DFT results

With r²SCAN+rVV10, we obtain for amorphous (GeO2)0.378(La2O3)0.176(Nb2O5)0.176(PbO)0.27 (remark: a learned potential made the glass) a mass density of 5.873 g cm⁻³, a Young's modulus E of 65.171 GPa, an average coordination number of the cations of 5.687, a mean bond distance of 2.216 Å and a formation energy per atom (E_form) of -2.589 eV per atom.
Calculations on amorphous (ZrO2)0.79(SiO2)0.21 with r²SCAN+rVV10 (remark: a learned potential made the glass) yield a mass density of 4.88 g cm⁻³.
With r²SCAN+rVV10, we obtain for amorphous Ga16Te32Se52 (remark: a learned potential made the glass) a mass density of 4.991 g cm⁻³, a Young's modulus E of 20.100 GPa, a mean coordination of 2.543, a mean bond distance of 2.529 Å and a formation energy per atom (E_form) of -0.180 eV per atom.
Calculations on amorphous Ge24As22Se25S29 with r²SCAN+rVV10 (remark: a learned potential made the glass) yield a mass density of 3.782 g cm⁻³, a Young's modulus E of 20.347 GPa, a mean coordination of 2.690, a mean bond distance of 2.351 Å and a formation energy per atom (E_form) of -0.150 eV per atom.
With r2SCAN, we obtain for amorphous Fe56B24Ti20 (remark: a learned potential made the glass) a mass density of 6.48 g cm⁻³.
Calculations on amorphous Ni63Al29Ta8 with r2SCAN (remark: a learned potential made the glass; some cells are partly ordered) yield a mass density of 8.17 g cm⁻³.
With r²SCAN+rVV10, we obtain for amorphous (Nb2O5)0.55(TeO2)0.45 (remark: a learned potential made the glass) a mass density of 4.622 g cm⁻³, a Young's modulus E of 62.489 GPa, an average coordination number of the cations of 5.102, a mean bond distance of 1.953 Å and a formation energy per atom (E_form) of -2.392 eV per atom.
With a learned potential, we obtain for amorphous Si0.86Mg0.14O1.697N0.108 a mass density of 2.345 g cm⁻³, a total atomic number density of 70.476 atoms/nm³ and an average coordination number of the cations of 4.075.